Computed values

formula; space group; method; result; lab value
orthorhombic CaLaPt2; Amm2, no. 38; PBEsol + spin-orbit coupling; "resistivity at 300 K with current parallel to a 19 μΩ·cm; ρ_b(300 K) 20 μΩ·cm; resistivity ρ_c at T = 300 K 26 μΩ·cm"; -
ThSi2-type BaGe2; -; DFT (r2SCAN); "resistivity at 300 K with current parallel to a 95 μΩ·cm; resistivity ρ_c at T = 300 K 170 μΩ·cm"; -
trigonal TiNb3Ga2C2; P3m1, no. 156; DFT (r2SCAN); "resistivity at 300 K with current parallel to a 25 μΩ·cm; resistivity ρ_c at T = 300 K 67 μΩ·cm"; -
tetragonal TiNb5Ir2; P-4m2, no. 115; PBEsol + spin-orbit coupling; "resistivity at 300 K with current parallel to a 27 μΩ·cm; resistivity ρ_c at T = 300 K 24 μΩ·cm"; -
hexagonal SrZnSi; P63/mmc, no. 194; DFT (r2SCAN); "resistivity at 300 K with current parallel to a 55 μΩ·cm; resistivity ρ_c at T = 300 K 240 μΩ·cm"; -
Ca2MnAlO5; Ima2; DFT (PBEsol); "resistivity at 300 K with current parallel to a 1300 μΩ·cm; ρ_b(300 K) 220 μΩ·cm; resistivity ρ_c at T = 300 K 260 μΩ·cm"; -
tetragonal CaIrSi3; I4mm, no. 107; PBEsol + spin-orbit coupling; "resistivity at 300 K with current parallel to a 35 μΩ·cm; resistivity ρ_c at T = 300 K 27 μΩ·cm"; -
BaRhPdSn2; P4/nmm; PBEsol + spin-orbit coupling; "resistivity at 300 K with current parallel to a 23 μΩ·cm; resistivity ρ_c at T = 300 K 49 μΩ·cm"; -
orthorhombic SrSi6; Cmcm, no. 63; DFT (r2SCAN); "resistivity at 300 K with current parallel to a 8.9 μΩ·cm; ρ_b(300 K) 100 μΩ·cm; resistivity ρ_c at T = 300 K 80 μΩ·cm"; -
tetragonal YMn2Si2; I4/mmm, no. 139; DFT (PBEsol); "resistivity at 300 K with current parallel to a 32 μΩ·cm; resistivity ρ_c at T = 300 K 26 μΩ·cm"; -
rhombohedral Ta4C3; R3m, no. 160; DFT (r2SCAN); "resistivity at 300 K with current parallel to a 58 μΩ·cm; resistivity ρ_c at T = 300 K 84 μΩ·cm"; TaC0.75 (alloy, γ, Fm-3m): resistivity 110.8 μΩ cm
tetragonal YNiB4; I4/mmm, no. 139; DFT (r2SCAN); "resistivity at 300 K with current parallel to a 35 μΩ·cm; resistivity ρ_c at T = 300 K 30 μΩ·cm"; -